HSE06 on r²SCAN+rVV10 geometries gives a 5-layer stack of MoS2 in AbA CaC AbA CaC AcA stacking (sites labeled bottom to top, uppercase for anions and lowercase for cations) (remark: not checked against measurements) an Ev(Γ) vs. top-surface vacuum level of -5.729 eV, a layer-projected weight of the valence band maximum (VBM) on layer 1 from the bottom of 6 %, a layer-projected weight of the valence band maximum (VBM) on layer 2 from the bottom of 27 %, a layer-projected weight of the valence band maximum (VBM) on layer 3 from the bottom of 41 %, a layer-projected weight of the valence band maximum (VBM) on layer 4 from the bottom of 22 % and a layer-projected weight of the valence band maximum (VBM) on layer 5 from the bottom of 3 %.
LDA predicts that an antiparallel bilayer of BN in Ab Cb stacking (sites labeled bottom to top, uppercase for anions and lowercase for cations) (remark: not checked against measurements) has a valence band maximum with respect to the top-surface vacuum level of -6.114 eV and a conduction band minimum relative to the top vacuum level of -2.142 eV.
LDA predicts that a 5-layer stack of WSe2 in AbA BcB CbC BaB AcA stacking (sites labeled bottom to top, uppercase for anions and lowercase for cations) (remark: not checked against measurements) has a valence band maximum with respect to the top-surface vacuum level of -5.160 eV and a conduction band minimum relative to the top vacuum level of -4.222 eV.
HSE06 on r²SCAN+rVV10 geometries predicts that a parallel bilayer of MoSe2 in AbA BcB stacking (at -1% biaxial strain, sites lettered from the bottom, anions in capitals) (remark: not checked against measurements) has an Ev(Γ) vs. top-surface vacuum level of -5.674 eV, a layer-projected weight of the valence band maximum (VBM) on layer 1 from the bottom of 48 %, a layer-projected weight of the valence band maximum (VBM) on layer 2 from the bottom of 52 %, a conduction band minimum at 0.55 of the way along Γ–K relative to the top vacuum level of -3.799 eV, a proportion of the conduction-band-edge state localised in layer 1 from the bottom of 57 % and a proportion of the conduction-band-edge state localised in layer 2 from the bottom of 43 %.
r²SCAN+rVV10 gives an antiparallel bilayer of GaS in AbbA BaaB stacking (sites lettered from the bottom, anions in capitals) (remark: not checked against measurements) an E_VBM − E_vac (top-side vacuum, k at 0.17 of Γ→K) of -6.198 eV, a layer-projected weight of the valence band maximum (VBM) on layer 1 from the bottom of 50 %, a layer-projected weight of the valence band maximum (VBM) on layer 2 from the bottom of 50 %, an E_CBM(M) − E_vac (top side) of -3.832 eV, a proportion of the conduction-band-edge state localised in layer 1 from the bottom of 50 % and a proportion of the conduction-band-edge state localised in layer 2 from the bottom of 50 %.